First-principles data

Calculations on orthorhombic Ta2TiMoSi4 [Pmm2, no. 25] with PET-OMAD-S (machine-learned potential) yield an arithmetic mean of the Voigt and Reuss shear moduli of 56.75 GPa, a VRH-averaged elastic modulus E of 153.9 GPa, a ν_VRH of 0.356, a longitudinal acoustic velocity (polycrystalline average) of 5.444 km s⁻¹, a transverse wave speed c_T in a polycrystalline solid of 2.576 km s⁻¹ and a Debye temperature (elastic) of 349.9 K.
Calculations on In4AuSb5 [Imm2] with r2SCAN meta-GGA (remark: without LO-TO splitting) yield a top zone-centre optical mode of 171 cm⁻¹.
Calculations on orthorhombic Li2GeSSe2 [Cmc2_1, no. 36] with PET-OMat-S (machine-learned potential) (remark: without LO-TO splitting) yield a top zone-centre optical mode of 339 cm⁻¹.
Calculations on orthorhombic InGa3AsBi3 [Amm2, no. 38] (in the InAl3AsBi3 lattice) with r2SCAN meta-GGA yield a mean nearest-neighbor separation of 2.633 Å and a ⟨d⟩ from the Ga site to its 4 NNs of 2.703 Å.
With vdW-DF3-opt2, we obtain for RbNaCdSnCl6 [R3] a volume of 28.3 Å³/atom.
Calculations on orthorhombic Co4Ni [Immm, no. 71] with vdW-DF-cx yield a N(E) within ~0.2 eV of E_F of 1.159 states/eV per atom, a spin polarization near the Fermi level of -73.93 % and a largest local magnetic moment (spin contribution) of 1.649 μB.
With HSE06 hybrid DFT, we obtain for orthorhombic NbCuZn [Cmcm, no. 63] a heat of formation of 0.09 eV per atom.
With r²SCAN+D3(BJ)-ATM, we obtain for MgCd3TeS2Se [Pm] an electron band mass of 0.15 m₀.
With GGA-PBEsol, we obtain for tetragonal MoVSi [P4/nmm, no. 129] a heat of formation of -0.43 eV per atom.
With r2SCAN meta-GGA, we obtain for orthorhombic CaAg4P2 [Cmmm, no. 65] (at 5 gigapascals) a N(E) within ~0.2 eV of E_F of 0.231 states/eV per atom.
Calculations on tetragonal VNi2Ag [P4/mmm, no. 123] with GGA-PBEsol yield an elastic constant C13 of 157.2 GPa, an elastic constant C33 of 235.3 GPa, an elastic constant C44 of 88.67 GPa, a ν_VRH of 0.352, a longitudinal acoustic velocity (polycrystalline average) of 5.369 km s⁻¹ and a transverse wave speed c_T in a polycrystalline solid of 2.567 km s⁻¹.
Calculations on SrNiTeO6 [P312] (+1.2% biaxial strain in the (0001) plane) with SevenNet-0+D3(BJ) (machine-learned potential) yield a volume of 13.5 Å³/atom.
With MS-PBEl, we obtain for orthorhombic Ca2NiPtGa [Imm2, no. 44] a calculated E_gap of 0.00 eV.
Calculations on Na2MnGeS4 [I-4] with DFT-LDA (remark: doubtful: it includes the strain energy of another functional's geometry) yield a heat of formation of -0.74 eV per atom.
With HISS, we obtain for rhombohedral ZnGaAsS [R3m, no. 160] a volume of 21.1 Å³/atom.
With GGA-PBEsol, we obtain for tetragonal YLuPAsO8 [I-4m2, no. 119] a total (electronic + ionic) dielectric constant of 9.9.
Calculations on rhombohedral In5N3P2 [R3m, no. 160] with rev-vdW-DF2 yield a calculated E_gap of 0.00 eV.
With HSE06 hybrid DFT, we obtain for tetragonal ZrRh2Ni [P4/mmm, no. 123] a Debye temperature (elastic) of 439.1 K.
With GGA-PBEsol, we obtain for orthorhombic Ti3MnAu8 [Immm, no. 71] (remark: doubtful: it relaxed to a cell whose proportions differ from the given one's by over 8%) a bulk elastic modulus of 169 GPa.
Calculations on tetragonal ordered MgSe0.2Te0.8 [I-4m2, no. 119] with SCAN yield a volume of 31.9 Å³/atom.
Calculations on rhombohedral Ti2PtNiGe2 [R3m, no. 160] (uniaxial strain ∥ [0001]: +1%) with HSE06 hybrid DFT yield a calculated E_gap of 1.09 eV.
With BEEF-vdW, we obtain for tetragonal RhIn2 [P4/mmm, no. 123] a bulk elastic modulus of 84 GPa.
Calculations on MnAl [Pm-3m] (+1.6% biaxial strain in the (110) plane) with GGA-PBEsol yield a volume of 12.6 Å³/atom.
Calculations on tetragonal ScGa2AlN4 [P-42m, no. 111] with PBE0 yield a calculated minimum direct band gap of 4.827 eV.